With DFT-r2SCAN, we obtain for a Zr–Zr defect pair (Zr_{Y}–Zr_{Y}) in bixbyite O₃Y₂ an E_bind for Zr_{Y}⁺ + Zr_{Y}⁺ ⇌ (Zr_{Y}–Zr_{Y})²⁺ (energy cost of separating the pair) of -0.30 eV, an E_bind for Zr_{Y}⁰ + Zr_{Y}⁰ ⇌ (Zr_{Y}–Zr_{Y})⁰ (energy cost of separating the pair) of 0.21 eV, an E_bind for Zr_{Y}⁻ + Zr_{Y}⁰ ⇌ (Zr_{Y}–Zr_{Y})⁻ (energy cost of separating the pair) of 0.18 eV and an E_bind for Zr_{Y}⁻ + Zr_{Y}⁻ ⇌ (Zr_{Y}–Zr_{Y})²⁻ (energy cost of separating the pair) of -0.03 eV. Calculations on the (001) surface of AgCuCdGeSe4 in I-4 (ending in half a plane of AgCu over 2 Se, from the bulk band edges) with r2SCAN+rVV10 yield an electron affinity χ of 4.74 eV. With DFT-HSE06, we obtain for the (110) surface of Cu2HgSiSe4 in Pmn21 (ending in HgSe over CuSe, from the bulk band edges) an electron affinity χ of 4.28 eV. Calculations on a Bi vacancy defect (Vac_{Bi}) in BiO₃Rh in Pnma, no. 62 (under the most favorable growth conditions for the defect) with r2SCAN with HSE06 band edges (remark: further charges may be stable) yield an E_form (EF at midgap) of 2.23 eV. Calculations on a neutral Mn vacancy in MnFe8 in I4/mmm (Mn-rich) with DFT-r2SCAN yield a defect formation energy of 1.36 eV. Calculations on B on Al's site next to Be on Al's site in wurtzite AlN in P63mc with DFT-r2SCAN (remark: the host may rearrange around B_Al–Be_Al(+1)) yield an E_bind for B_{Al}⁺ + Be_{Al}⁰ ⇌ (B_{Al}–Be_{Al})⁺ (energy cost of separating the pair) of 0.25 eV. Calculations on an Al vacancy defect (Vac_{Al}) in AlPSeZn in R3m, no. 160 (under the most favorable growth conditions for the defect) with r2SCAN with HSE06 band edges (remark: further charges may be stable) yield a formation energy at the VBM for charge state +3 of 1.61 eV, a formation energy at the VBM for charge state +2 of 2.09 eV, a formation energy at the VBM for charge state +1 of 3.04 eV, a formation energy at the VBM for charge state 0 of 4.49 eV, a formation energy at the VBM for charge state -1 of 4.91 eV and a formation energy at the VBM for charge state -2 of 6.29 eV. Calculations on As on the S site (As_{S}) in AsS₃Sc in Pnma, no. 62 (Wyckoff 4c, x = 0.3, y = 0.25, z = 0.21) with r2SCAN+rVV10 with HSE06 band edges yield a PL band width W(300 K) for hole capture by the -1 state of 0.32 eV. Calculations on the (011) surface of Mn3(BO3)2 in Pnnm (ending in O over MnO) with r2SCAN+U yield a shift of the outer O atoms toward the vacuum, relative to the slab midplane of -0.17 angstrom. Calculations on a (001)-oriented Ba₂Cd₂Sb₃ surface in C2/m, no. 12 (top layer Ba, then Sb) with r2SCAN+rVV10 yield a work function Φ of 3.48 eV. With DFT-HSE06, we obtain for a (110)-oriented Cu₂MgSiTe₄ surface in I4̄2m, no. 121 (top layer a half-occupied layer of Cu, then Te, from the bulk band edges) an ionisation energy of 5.67 eV. With r2SCAN+rVV10, we obtain for IrLa₂ in P3̄m1, no. 164 a N(EF) with SOC of 0.79 per eV per atom and an E_coh with spin-orbit coupling of 5.62 eV/atom. With r2SCAN with HSE06 band edges, we obtain for a Mg substitutional on Cu (Mg_{Cu}) in Cu₂GeS₄Sr in P3₂21, no. 154 (remark: further charges may be stable) a transition level (-/+) above Ev of 1.87 eV and a transition level (-/+) below Ec of 0.51 eV. With DFT-r2SCAN, we obtain for a (101̄2)-oriented C₂GaTi₃ MAX phase surface (top layer a half-occupied layer of Ga₂C₂, then Ti) a work function Φ of 4.52 eV. With r2SCAN+rVV10, we obtain for a (110)-oriented Al₃GaSb₄ surface in P4̄3m, no. 215 (top layer GaAlSb₂, then Al₂Sb₂, from the bulk band edges) an electron affinity χ of 4.23 eV. With DFT-HSE06, we obtain for Fᵢ migration in zinc-blende SeZn in F4̄3m, no. 216 (singly negative) an energy barrier for three-dimensional migration of 1.23 eV. With DFT-HSE06, we obtain for a P–vacancy defect pair (P_{Si}–Vac_{Hf}) in hafnon (HfO₄Si) (remark: the host may rearrange around P_Si–v_Hf(+2); P_Si–v_Hf can rearrange into a lower defect; shallow levels aren't counted) an upper limit of the stable charge-state range of 2 e. With r2SCAN with HSE06 band edges, we obtain for a Be vacancy defect (Vac_{Be}) in BeCuGaSe₃ in Cm, no. 8 (remark: further charges may be stable) a double acceptor level (2-/-) above Ev of 0.32 eV and a double acceptor level (2-/-) below Ec of 1.47 eV. Calculations on a Si substitutional on vanadium (Si_{V}) in N₃Sr₂V in C2/c, no. 15 with r2SCAN with HSE06 band edges (remark: further charges may be stable) yield a photoluminescence linewidth at 300 K for recombination of a conduction-band electron with the defect in charge state 0 of 0.44 eV. Calculations on I₄LiY in P2/m, no. 10 with r2SCAN+rVV10 yield an exfoliation energy per unit area of 11.3 meV Å⁻², a per-atom exfoliation energy of 60 meV/atom and an E_exf (lower-energy stacking) of 12.0 meV Å⁻². With DFT-r2SCAN, we obtain for a (221̄)-oriented β-OsP₄ surface in P1̄, no. 2 (top layer 2 P, then Os₃P₈, from the bulk band edges) an ionisation energy of 5.40 eV. With r2SCAN+rVV10 with HSE06 band edges, we obtain for an interstitial H atom (Hᵢ) in Cd₂HgSeTe₂ in Cmc2₁, no. 36 a donor level (0/+) above Ev of 1.00 eV and a donor level (0/+) below Ec of 0.01 eV. With DFT-HSE06, we obtain for B vacancy in B4C in Cm (site 2a at 0.69 0 0.81) (remark: further charges may be stable) a ZPL position for electron capture by a center of charge 0 of 2.64 eV, a Franck–Condon shift for electron capture at charge 0 of 0.74 eV, a ⟨ħω⟩ (e⁻ capture, initial q = 0) of 44 meV, a lower-bound Huang-Rhys factor for capture of an electron by the defect with charge 0 of 16.8, a classical electron capture barrier for charge state 0 of 1.21 eV and a PL peak position for radiative electron capture by the 0 charge state of 1.90 eV. Calculations on I₂PuS₂ in C2/m, no. 12 with r2SCAN+rVV10 yield a formation energy per atom of -1.13 eV/atom.